{"formula": "Cd3Zn3S2Se4", "sg": "Pm, No. 6", "case": "+0.8% biaxial strain parallel to (001)", "xc": "DFT-PBEsol", "electron effective mass [m0]": 0.09}
{"formula": "Pb5ZnSeTe5", "sg": "P3m1, No. 156", "xc": "DFT-PBEsol", "volume [Å^3/atom]": 31}
{"formula": "Ti3Ir3Ge2Si", "sg": "P-62m, No. 189", "xc": "DFT-PBEsol", "volume [Å^3/atom]": 15}
{"formula": "Sn4S5Se2Te", "sg": "P3m1, No. 156", "xc": "DFT (LDA)", "electronic density of states near the Fermi level (within about 0.4 eV) [states/eV per atom]": 0.161}